Calculated properties

With DFT-PBEsol, we obtain for RhTi4Al5 in P4/mmm an electronic density of states near the Fermi level (within about 0.2 eV) of 0.812 states/eV per atom, a Voigt–Reuss–Hill shear modulus of 75.41 GPa, a modulus of elasticity (Hill average) of 189.6 GPa, a C11 of 233.1 GPa, a C12 of 61.37 GPa and a C13 of 103.9 GPa.
Calculations on Co3Cu3Sn2 intermetallic in Pm, no. 6 with MACE-MPA-0 (machine-learned potential) (remark: doubtful: it relaxed to a cell whose proportions differ from the given one's by over 8%) yield a Voigt–Reuss–Hill shear modulus of 39.59 GPa, a modulus of elasticity (Hill average) of 109.2 GPa, a C11 of 252.7 GPa, a C12 of 52.28 GPa, a C13 of 143.6 GPa and a C33 of 164.4 GPa.
With DFT-PBEsol, we obtain for MoIrSi in Pnma a formation energy of -0.56 eV/atom.
Calculations on chalcopyrite zinc silicon arsenide (under uniaxial strain of +3.6% in the [001] direction, other dimensions fixed) with N12 yield an electron effective mass m* of 0.06 m0.
With DFT-HSE06, we obtain for sodium copper chloride (Na2CuCl3) in I4/mmm, no. 139 a formation energy of -1.42 eV/atom.
With MACE-MPA-0 (machine-learned potential), we obtain for lithium silver tungsten oxide (LiAgWO4) in I-4, no. 82 a cell volume per atom of 17.2 Å3/atom.
Calculations on magnesium lanthanum tantalum oxide (Mg2LaTaO6) in R-3, no. 148 (+3% uniaxial deformation along [11-20]) with DFT-HSE06 yield a cell parameter along the c axis of 14.22 angstrom, a volumetric mass density of 5.943 g/cm³, a mean distance to the closest neighbouring atom of 2.039 angstrom, a minimum first-shell coordination distance d_min of Ta of 1.994 angstrom, a longest center-to-vertex distance in the Ta coordination polyhedron of 2.006 angstrom and an average lateral strain of -0.768 %.
Calculations on TiPt7 intermetallic in I4/mmm, no. 139 with PET-OMat-S (machine-learned potential) yield a Voigt–Reuss–Hill shear modulus of 70.26 GPa, a modulus of elasticity (Hill average) of 191.5 GPa, a C11 of 290.3 GPa, a C12 of 205.4 GPa, a C13 of 201.7 GPa and a C33 of 294.6 GPa.